First-principles data

## delafossite AgAlO2 (R-3m), (11-20) surface, 5.8 Å film
DFT (PBE) results
average nearest-neighbour interatomic distance: 1.890 Å
vertical distance between the film's topmost and bottommost nuclei: 4.660 Å
shortest interatomic distance: 1.786 Å

## Ca3SSe2 (P-6m2), (11-20) surface, 6.1 Å film
HSE06@PBE results
calculated band gap: 2.83 eV

## Cu3 F3 N1 (#221), silicon atom occupying a nitrogen lattice site, 1 out of 4
DFT (PBEsol) results
remark: doubtful: the average over energy may be far from the value at the Fermi level itself, and can even change the other way
N(E) within ~0.4 eV of EF: 0.587 states/eV per atom

## gold (#229)
PW91+SOC results
remark: doubtful
N(E) within ~0.2 eV of EF: 0.288 states/eV per atom

## Ti-W-Rh compound TiWRh2 (#123), (110)-oriented surface, film thickness 5.9 Å
PET-OMAD-S (machine-learned potential) results
E_surf: 2.58 J/m^2

## Hf2Pd (I4/mmm), Zr substituting for Hf, 10% Zr
DFT (PBEsol) results
N(E) within ~0.4 eV of EF: 0.644 states/eV per atom

## germanium phosphide (#12), 2D sheet, number of layers: 2
optB86b-vdW results
EA: 4.34 eV

## gallium(II) sulfide (#186), 2D sheet, 1-layer
PBE+D3(BJ) results
EA: 3.77 eV

## yttrium scandium nitride (YSc4N5) (#12), (100)-oriented surface, film thickness 9.4 Å
DFT (PBE) results
EA: 3.11 eV

## cobalt nickel silicide (CoNiSi4) (#123)
PBE+rVV10L results
remark: doubtful: it includes the strain energy of another functional's geometry
E_f: -0.47 eV atom⁻¹

## silicon-XII
hybrid DFT (HSE06) results
calculated band gap: 0.27 eV
experiment: Si (phase not stated): band gap = 1.12 eV (298 K, indirect, bulk)

## Hf2 S4 Te2 Zr1 (#12)
r2SCAN+D3(BJ) results
hole conductivity effective mass (directional harmonic mean): 0.323 m0